Relaxed structures from a DFT study of the reaction ZnEt2 → ZnEt* + Et* (dissociative adsorption) on bare Ag(111)

They can include metastable forms and reference structures, such as a clean host or a free molecule. Learned potentials proposed many of the starting structures, and made any amorphous part.

A slab (Ag64C4H10Zn), relaxed in r2SCAN+rVV10 with the first 32 atoms held:
79
Lattice="11.5303 0 0 -5.7651 9.9855 0 0 0 25" pbc="T T F"
Ag 0 1.664 6
Ag 2.883 1.664 6
Ag 5.765 1.664 6
Ag 8.648 1.664 6
Ag -1.441 4.161 6
Ag 1.441 4.161 6
Ag 4.324 4.161 6
Ag 7.206 4.161 6
Ag -2.883 6.657 6
Ag 0 6.657 6
Ag 2.883 6.657 6
Ag 5.765 6.657 6
Ag -4.324 9.153 6
Ag -1.441 9.153 6
Ag 1.441 9.153 6
Ag 4.324 9.153 6
Ag 1.441 0.832 8.354
Ag 4.324 0.832 8.354
Ag 7.206 0.832 8.354
Ag 10.089 0.832 8.354
Ag 0 3.329 8.354
Ag 2.883 3.329 8.354
Ag 5.765 3.329 8.354
Ag 8.648 3.329 8.354
Ag -1.441 5.825 8.354
Ag 1.441 5.825 8.354
Ag 4.324 5.825 8.354
Ag 7.206 5.825 8.354
Ag -2.883 8.321 8.354
Ag 0 8.321 8.354
Ag 2.883 8.321 8.354
Ag 5.765 8.321 8.354
Ag 2.871 0.005 10.692
Ag 5.759 0.003 10.7
Ag 8.636 0.005 10.702
Ag 11.52 0.004 10.695
Ag -1.445 2.504 10.692
Ag 1.431 2.499 10.693
Ag 4.309 2.498 10.682
Ag 7.199 2.501 10.694
Ag -0.008 5 10.695
Ag 2.874 5 10.7
Ag 5.758 4.998 10.694
Ag 8.641 4.998 10.697
Ag -4.327 7.496 10.692
Ag -1.447 7.493 10.695
Ag 1.436 7.495 10.709
Ag 4.314 7.491 10.702
Ag -0.012 1.664 13.047
Ag 2.869 1.669 13.044
Ag 5.746 1.684 13.023
Ag 8.647 1.688 13.028
Ag -1.448 4.171 13.047
Ag 1.421 4.152 13.034
Ag 4.323 4.151 13.023
Ag 7.201 4.168 13.046
Ag -2.886 6.663 13.045
Ag 5.776 6.66 13.027
Ag -4.34 9.161 13.045
Ag -1.47 9.159 13.032
Ag 2.874 6.648 13.053
Ag -0.013 6.662 13.054
Ag 1.419 9.168 13.053
Ag 4.311 9.158 13.051
H 6.432 0.123 15.332
H 3.357 5.54 15.328
Zn 2.347 8.023 15.341
H 8.733 1.181 15.584
H 5.392 7.049 15.58
C 3.336 6.424 15.975
C 1.431 9.663 15.979
C 8.19 0.746 16.433
C 4.751 6.779 16.429
H 2.713 6.13 16.832
H 0.873 9.261 16.836
H 7.691 1.575 16.948
H 5.238 5.943 16.941
H 8.947 0.347 17.113
H 4.765 7.634 17.111

A slab (Ag64C4H10Zn), relaxed in r2SCAN+rVV10 with the first 32 atoms held:
79
Lattice="11.5303 0 0 -5.7651 9.9855 0 0 0 25" pbc="T T F"
Ag 0 1.664 6
Ag 2.883 1.664 6
Ag 5.765 1.664 6
Ag 8.648 1.664 6
Ag -1.441 4.161 6
Ag 1.441 4.161 6
Ag 4.324 4.161 6
Ag 7.206 4.161 6
Ag -2.883 6.657 6
Ag 0 6.657 6
Ag 2.883 6.657 6
Ag 5.765 6.657 6
Ag -4.324 9.153 6
Ag -1.441 9.153 6
Ag 1.441 9.153 6
Ag 4.324 9.153 6
Ag 1.441 0.832 8.354
Ag 4.324 0.832 8.354
Ag 7.206 0.832 8.354
Ag 10.089 0.832 8.354
Ag 0 3.329 8.354
Ag 2.883 3.329 8.354
Ag 5.765 3.329 8.354
Ag 8.648 3.329 8.354
Ag -1.441 5.825 8.354
Ag 1.441 5.825 8.354
Ag 4.324 5.825 8.354
Ag 7.206 5.825 8.354
Ag -2.883 8.321 8.354
Ag 0 8.321 8.354
Ag 2.883 8.321 8.354
Ag 5.765 8.321 8.354
Ag 2.868 0.006 10.686
Ag 5.759 0.004 10.694
Ag 8.641 0.006 10.694
Ag 11.519 0.007 10.698
Ag 1.432 2.504 10.696
Ag 4.315 2.497 10.692
Ag 7.2 2.5 10.696
Ag 10.081 2.5 10.694
Ag -0.008 5.002 10.705
Ag 2.876 4.996 10.698
Ag 5.76 4.999 10.693
Ag 8.642 4.996 10.695
Ag -1.445 7.492 10.704
Ag 1.428 7.491 10.705
Ag 4.315 7.494 10.695
Ag 7.197 7.499 10.686
Ag -0.01 1.669 13.048
Ag 2.87 1.671 13.037
Ag 5.759 1.668 13.043
Ag 8.64 1.669 13.047
Ag -1.456 4.157 13.044
Ag 1.425 4.16 13.047
Ag 4.337 4.15 13.02
Ag 7.203 4.165 13.046
Ag -2.911 6.665 13.025
Ag 2.88 6.673 13.04
Ag 5.759 6.665 13.033
Ag -4.339 9.162 13.045
Ag -1.466 9.178 13.02
Ag 1.437 9.168 13.042
Ag -0.02 6.664 13.068
Ag 4.313 9.158 13.052
Zn 1.37 5.999 15.319
H -1.129 7.037 15.333
H 3.899 5.421 15.465
H 0.396 9.049 15.59
H 2.906 3.994 15.695
C 2.989 5.056 15.957
C -0.231 6.992 15.959
C 0.156 8.392 16.435
H -0.514 6.354 16.808
H -0.656 8.874 16.991
H 1.035 8.382 17.085
C 3.094 5.238 17.476
H 3.23 6.287 17.747
H 3.943 4.684 17.889
H 2.197 4.883 17.991

A slab (Ag64C4H10Zn), relaxed in r2SCAN+rVV10 with the first 32 atoms held:
79
Lattice="11.5303 0 0 -5.7651 9.9855 0 0 0 25" pbc="T T F"
Ag 0 1.664 6
Ag 2.883 1.664 6
Ag 5.765 1.664 6
Ag 8.648 1.664 6
Ag -1.441 4.161 6
Ag 1.441 4.161 6
Ag 4.324 4.161 6
Ag 7.206 4.161 6
Ag -2.883 6.657 6
Ag 0 6.657 6
Ag 2.883 6.657 6
Ag 5.765 6.657 6
Ag -4.324 9.153 6
Ag -1.441 9.153 6
Ag 1.441 9.153 6
Ag 4.324 9.153 6
Ag 1.441 0.832 8.354
Ag 4.324 0.832 8.354
Ag 7.206 0.832 8.354
Ag 10.089 0.832 8.354
Ag 0 3.329 8.354
Ag 2.883 3.329 8.354
Ag 5.765 3.329 8.354
Ag 8.648 3.329 8.354
Ag -1.441 5.825 8.354
Ag 1.441 5.825 8.354
Ag 4.324 5.825 8.354
Ag 7.206 5.825 8.354
Ag -2.883 8.321 8.354
Ag 0 8.321 8.354
Ag 2.883 8.321 8.354
Ag 5.765 8.321 8.354
Ag -0.005 0.007 10.693
Ag 2.871 0.002 10.693
Ag 5.751 0.001 10.683
Ag 8.64 0.006 10.693
Ag 1.433 2.502 10.694
Ag 4.315 2.504 10.702
Ag 7.199 2.502 10.694
Ag 10.081 2.502 10.696
Ag -2.887 5 10.692
Ag -0.007 4.997 10.694
Ag 2.877 5 10.707
Ag 5.756 4.996 10.703
Ag -1.454 7.494 10.692
Ag 1.436 7.492 10.703
Ag 4.312 7.494 10.704
Ag 7.195 7.493 10.694
Ag -0.011 1.674 13.047
Ag 2.862 1.653 13.03
Ag 5.764 1.656 13.024
Ag 8.641 1.672 13.047
Ag -1.448 4.165 13.045
Ag 1.43 4.166 13.048
Ag 7.212 4.165 13.032
Ag -2.9 6.662 13.045
Ag -0.032 6.664 13.028
Ag -4.339 9.155 13.046
Ag -1.455 9.158 13.043
Ag 1.423 9.174 13.023
Ag 4.319 9.174 13.032
Ag 4.322 4.159 13.053
Ag 2.869 6.673 13.057
Ag 5.756 6.664 13.055
H 5.11 3.231 15.331
H 2.445 7.805 15.332
Zn 3.431 5.313 15.352
H 2.805 2.173 15.577
H 0.39 6.321 15.574
C 4.344 3.67 15.981
C 2.451 6.92 15.979
C 3.355 2.594 16.429
C 1.029 6.584 16.427
H 4.902 4.067 16.841
H 3.073 7.207 16.839
H 3.857 1.758 16.928
H 0.55 7.429 16.933
H 2.603 2.986 17.119
H 0.999 5.732 17.11

A slab (Ag64C4H10Zn), relaxed in r2SCAN+rVV10 with the first 32 atoms held:
79
Lattice="11.5303 0 0 -5.7651 9.9855 0 0 0 25" pbc="T T F"
Ag 0 1.664 6
Ag 2.883 1.664 6
Ag 5.765 1.664 6
Ag 8.648 1.664 6
Ag -1.441 4.161 6
Ag 1.441 4.161 6
Ag 4.324 4.161 6
Ag 7.206 4.161 6
Ag -2.883 6.657 6
Ag 0 6.657 6
Ag 2.883 6.657 6
Ag 5.765 6.657 6
Ag -4.324 9.153 6
Ag -1.441 9.153 6
Ag 1.441 9.153 6
Ag 4.324 9.153 6
Ag 1.441 0.832 8.354
Ag 4.324 0.832 8.354
Ag 7.206 0.832 8.354
Ag 10.089 0.832 8.354
Ag 0 3.328 8.354
Ag 2.883 3.328 8.354
Ag 5.765 3.328 8.354
Ag 8.648 3.328 8.354
Ag -1.441 5.825 8.354
Ag 1.441 5.825 8.354
Ag 4.324 5.825 8.354
Ag 7.206 5.825 8.354
Ag -2.883 8.321 8.354
Ag 0 8.321 8.354
Ag 2.883 8.321 8.354
Ag 5.765 8.321 8.354
Ag 2.873 0.002 10.697
Ag 5.758 0.004 10.697
Ag 8.64 0.007 10.696
Ag 11.519 0.003 10.696
Ag 1.434 2.497 10.687
Ag 4.311 2.497 10.685
Ag 7.195 2.502 10.694
Ag 10.084 2.503 10.694
Ag -0.009 5.001 10.696
Ag 2.874 5.002 10.704
Ag 5.757 5.001 10.694
Ag 8.64 4.999 10.695
Ag -1.451 7.495 10.693
Ag 1.437 7.49 10.703
Ag 4.31 7.491 10.708
Ag 7.2 7.495 10.693
Ag -0.012 1.666 13.042
Ag 2.87 1.667 13.045
Ag 5.749 1.672 13.036
Ag 8.636 1.695 13.022
Ag 1.422 4.147 13.022
Ag 4.326 4.146 13.02
Ag -1.45 4.172 13.047
Ag 7.198 4.173 13.044
Ag -2.891 6.666 13.046
Ag -0.02 6.664 13.047
Ag 5.769 6.665 13.039
Ag -4.334 9.161 13.046
Ag -1.458 9.159 13.045
Ag 1.421 9.159 13.035
Ag 2.87 6.657 13.065
Ag 4.32 9.158 13.053
H 2.75 5.451 15.253
Zn 2.707 8.161 15.334
H 8.501 0.804 15.378
H 6.031 0.297 15.625
H 5.186 6.124 15.623
C 3.028 6.281 15.913
C 2.391 9.983 16.036
C 4.45 6.086 16.436
C 6.714 0.247 16.481
H 2.297 6.231 16.734
H 8.831 0.025 16.904
H 4.574 5.115 16.928
H 6.614 1.191 17.027
H 0.577 9.438 17.132
H 4.734 6.858 17.155

A slab (Ag64C4H10Zn), relaxed in r2SCAN+rVV10 with the first 32 atoms held:
79
Lattice="11.5303 0 0 -5.7651 9.9855 0 0 0 25" pbc="T T F"
Ag 0 1.664 6
Ag 2.883 1.664 6
Ag 5.765 1.664 6
Ag 8.648 1.664 6
Ag -1.441 4.161 6
Ag 1.441 4.161 6
Ag 4.324 4.161 6
Ag 7.206 4.161 6
Ag -2.883 6.657 6
Ag 0 6.657 6
Ag 2.883 6.657 6
Ag 5.765 6.657 6
Ag -4.324 9.153 6
Ag -1.441 9.153 6
Ag 1.441 9.153 6
Ag 4.324 9.153 6
Ag 1.441 0.832 8.354
Ag 4.324 0.832 8.354
Ag 7.206 0.832 8.354
Ag 10.089 0.832 8.354
Ag 0 3.329 8.354
Ag 2.883 3.329 8.354
Ag 5.765 3.329 8.354
Ag 8.648 3.329 8.354
Ag -1.441 5.825 8.354
Ag 1.441 5.825 8.354
Ag 4.324 5.825 8.354
Ag 7.206 5.825 8.354
Ag -2.883 8.321 8.354
Ag 0 8.321 8.354
Ag 2.883 8.321 8.354
Ag 5.765 8.321 8.354
Ag 5.757 0.006 10.677
Ag 11.522 0.002 10.695
Ag 1.435 2.501 10.692
Ag 4.316 2.504 10.702
Ag 7.199 2.499 10.701
Ag 10.082 2.503 10.694
Ag -0.006 5.008 10.702
Ag 2.876 5.015 10.722
Ag 5.754 4.999 10.699
Ag 8.642 4.999 10.702
Ag -1.452 7.491 10.675
Ag 1.459 7.476 10.713
Ag 4.306 7.488 10.711
Ag 7.196 7.491 10.708
Ag -2.882 9.984 10.697
Ag 2.872 9.984 10.695
Ag -0.011 1.669 13.046
Ag 2.871 1.665 13.042
Ag 8.639 1.673 13.049
Ag 4.324 4.148 13.042
Ag -1.454 4.163 13.05
Ag 1.419 4.154 13.027
Ag 7.2 4.163 13.05
Ag -0.031 6.66 13.048
Ag 5.769 6.659 13.045
Ag -4.333 9.162 13.044
Ag -1.463 9.159 13.045
Ag 1.435 9.176 13.022
Ag 4.321 9.176 13.035
Ag 5.754 1.664 13.065
Ag -2.894 6.664 13.07
Ag 2.898 6.666 13.188
Zn -0.039 8.346 15.073
C 3.289 6.633 15.36
H 4.365 6.576 15.532
H 2.901 4.522 15.737
H 2.948 7.618 15.682
H 1.468 5.538 15.85
C 2.543 5.508 16.05
H 2.153 9.9 16.537
H 6.435 0.837 16.716
C 0.395 8.669 16.956
H 2.672 5.568 17.14
C 1.213 9.952 17.094
H 0.943 7.801 17.335
H -0.544 8.731 17.513
H 7.233 0.173 18.139

A slab (Ag64C4H10Zn), relaxed in r2SCAN+rVV10 with the first 32 atoms held:
79
Lattice="11.5303 0 0 -5.7651 9.9855 0 0 0 25" pbc="T T F"
Ag 0 1.664 6
Ag 2.883 1.664 6
Ag 5.765 1.664 6
Ag 8.648 1.664 6
Ag -1.441 4.161 6
Ag 1.441 4.161 6
Ag 4.324 4.161 6
Ag 7.206 4.161 6
Ag -2.883 6.657 6
Ag 0 6.657 6
Ag 2.883 6.657 6
Ag 5.765 6.657 6
Ag -4.324 9.153 6
Ag -1.441 9.153 6
Ag 1.441 9.153 6
Ag 4.324 9.153 6
Ag 1.441 0.832 8.354
Ag 4.324 0.832 8.354
Ag 7.206 0.832 8.354
Ag 10.089 0.832 8.354
Ag 0 3.329 8.354
Ag 2.883 3.329 8.354
Ag 5.765 3.329 8.354
Ag 8.648 3.329 8.354
Ag -1.441 5.825 8.354
Ag 1.441 5.825 8.354
Ag 4.324 5.825 8.354
Ag 7.206 5.825 8.354
Ag -2.883 8.321 8.354
Ag 0 8.321 8.354
Ag 2.883 8.321 8.354
Ag 5.765 8.321 8.354
Ag 2.876 0.01 10.693
Ag 5.76 0.002 10.702
Ag 11.52 0 10.706
Ag 1.433 2.497 10.674
Ag 4.321 2.501 10.674
Ag 7.197 2.5 10.7
Ag 10.085 2.501 10.7
Ag 0.002 4.995 10.695
Ag 2.881 5.026 10.715
Ag 5.746 4.994 10.705
Ag 8.64 4.995 10.693
Ag -1.449 7.493 10.691
Ag 1.451 7.483 10.721
Ag 4.307 7.486 10.713
Ag 7.194 7.492 10.695
Ag 2.877 9.983 10.697
Ag 2.881 1.653 13.032
Ag 8.64 1.673 13.042
Ag -1.452 4.164 13.043
Ag 1.42 4.16 13.021
Ag 7.202 4.163 13.044
Ag -2.896 6.661 13.044
Ag -0.031 6.657 13.024
Ag 5.773 6.655 13.041
Ag -4.328 9.158 13.047
Ag -1.453 9.154 13.041
Ag 1.424 9.175 13.038
Ag 4.323 9.172 13.046
Ag -0.003 1.668 13.064
Ag 5.754 1.668 13.064
Ag 4.324 4.145 13.059
Ag 2.889 6.685 13.194
Zn 2.858 3.277 15.071
C 3.001 7.024 15.371
H 3.464 7.994 15.559
H 3.696 6.249 15.7
H 0.956 7.693 15.708
H 1.158 5.948 15.815
C 1.642 6.904 16.032
H 0.246 3.712 16.608
H 0.629 2 16.687
C 2.362 3.3 16.968
C 0.877 2.975 17.114
H 1.73 6.981 17.125
H 2.602 4.283 17.381
H 2.985 2.565 17.484
H 0.569 2.955 18.165

A slab (Ag64C4H10Zn), relaxed in r2SCAN+rVV10 with the first 32 atoms held:
79
Lattice="11.5303 0 0 -5.7651 9.9855 0 0 0 25" pbc="T T F"
Ag 0 1.664 6
Ag 2.883 1.664 6
Ag 5.765 1.664 6
Ag 8.648 1.664 6
Ag -1.441 4.161 6
Ag 1.441 4.161 6
Ag 4.324 4.161 6
Ag 7.206 4.161 6
Ag -2.883 6.657 6
Ag 0 6.657 6
Ag 2.883 6.657 6
Ag 5.765 6.657 6
Ag -4.324 9.153 6
Ag -1.441 9.153 6
Ag 1.441 9.153 6
Ag 4.324 9.153 6
Ag 1.441 0.832 8.354
Ag 4.324 0.832 8.354
Ag 7.206 0.832 8.354
Ag 10.089 0.832 8.354
Ag 0 3.329 8.354
Ag 2.883 3.329 8.354
Ag 5.765 3.329 8.354
Ag 8.648 3.329 8.354
Ag -1.441 5.825 8.354
Ag 1.441 5.825 8.354
Ag 4.324 5.825 8.354
Ag 7.206 5.825 8.354
Ag -2.883 8.321 8.354
Ag 0 8.321 8.354
Ag 2.883 8.321 8.354
Ag 5.765 8.321 8.354
Ag 2.875 0.007 10.694
Ag 5.757 0.003 10.698
Ag 11.525 0.004 10.702
Ag -1.444 2.5 10.701
Ag 1.432 2.502 10.676
Ag 4.318 2.5 10.674
Ag 7.197 2.502 10.699
Ag 0.008 4.994 10.707
Ag 2.873 5.022 10.713
Ag 5.751 4.999 10.697
Ag 8.643 4.995 10.694
Ag -1.444 7.489 10.695
Ag 1.45 7.485 10.72
Ag 4.301 7.483 10.722
Ag 7.196 7.491 10.695
Ag 2.876 9.983 10.698
Ag 2.87 1.649 13.03
Ag 8.639 1.677 13.039
Ag -1.45 4.165 13.044
Ag 4.333 4.156 13.027
Ag 7.202 4.165 13.046
Ag -2.89 6.659 13.047
Ag -0.019 6.656 13.039
Ag 5.77 6.658 13.045
Ag -4.329 9.152 13.048
Ag -1.453 9.154 13.042
Ag 1.418 9.178 13.031
Ag 4.33 9.177 13.035
Ag -0.003 1.67 13.067
Ag 5.75 1.671 13.059
Ag 1.427 4.142 13.064
Ag 2.873 6.675 13.196
Zn 2.898 3.236 15.076
C 2.829 6.822 15.393
H 3.699 6.238 15.698
H 1.929 6.274 15.676
H 1.981 8.813 15.673
H 3.742 8.781 15.687
C 2.849 8.219 15.978
H 5.237 4.534 16.586
H 5.474 2.796 16.654
C 3.399 3.41 16.962
C 4.906 3.622 17.092
H 2.839 8.18 17.077
H 2.838 4.244 17.393
H 3.079 2.499 17.475
H 5.214 3.706 18.14

A slab (Ag64C4H10Zn), relaxed in r2SCAN+rVV10 with the first 32 atoms held:
79
Lattice="11.5303 0 0 -5.7651 9.9855 0 0 0 25" pbc="T T F"
Ag 0 1.664 6
Ag 2.883 1.664 6
Ag 5.765 1.664 6
Ag 8.648 1.664 6
Ag -1.441 4.161 6
Ag 1.441 4.161 6
Ag 4.324 4.161 6
Ag 7.206 4.161 6
Ag -2.883 6.657 6
Ag 0 6.657 6
Ag 2.883 6.657 6
Ag 5.765 6.657 6
Ag -4.324 9.153 6
Ag -1.441 9.153 6
Ag 1.441 9.153 6
Ag 4.324 9.153 6
Ag 1.441 0.832 8.354
Ag 4.324 0.832 8.354
Ag 7.206 0.832 8.354
Ag 10.089 0.832 8.354
Ag 0 3.328 8.354
Ag 2.883 3.328 8.354
Ag 5.765 3.328 8.354
Ag 8.648 3.328 8.354
Ag -1.441 5.825 8.354
Ag 1.441 5.825 8.354
Ag 4.324 5.825 8.354
Ag 7.206 5.825 8.354
Ag -2.883 8.321 8.354
Ag 0 8.321 8.354
Ag 2.883 8.321 8.354
Ag 5.765 8.321 8.354
Ag 5.755 0.005 10.68
Ag 8.637 0.002 10.693
Ag 1.436 2.497 10.691
Ag 4.321 2.504 10.703
Ag 7.197 2.504 10.704
Ag 10.083 2.501 10.692
Ag -0.008 5 10.692
Ag 2.882 5.001 10.703
Ag 5.759 5.012 10.71
Ag 8.637 5.002 10.705
Ag -1.457 7.494 10.681
Ag 1.443 7.491 10.681
Ag 4.333 7.483 10.721
Ag 7.18 7.479 10.732
Ag -2.878 9.981 10.703
Ag 5.761 9.983 10.695
Ag -0.007 1.673 13.038
Ag 2.877 1.668 13.046
Ag 8.641 1.675 13.049
Ag -1.445 4.162 13.048
Ag 1.431 4.16 13.036
Ag 4.308 4.151 13.042
Ag 7.206 4.157 13.045
Ag -0.01 6.648 13.032
Ag -4.32 9.174 13.03
Ag 1.44 9.172 13.032
Ag 4.308 9.176 13.029
Ag 5.758 1.662 13.059
Ag -2.873 6.664 13.06
Ag 2.854 6.665 13.057
Ag -1.444 9.158 13.078
Ag 5.744 6.647 13.174
Zn 0.027 8.297 15.082
C 5.603 6.519 15.364
H 6.346 5.771 15.645
H 4.613 6.125 15.596
H 5.123 8.615 15.731
H -4.684 8.258 15.79
C 5.856 7.859 16.027
H 1.913 6.337 16.455
H 2.7 7.91 16.488
C 0.564 7.985 16.942
C 1.93 7.302 16.972
H 5.797 7.765 17.121
H -0.202 7.369 17.421
H 0.586 8.947 17.461
H 2.268 7.112 17.997
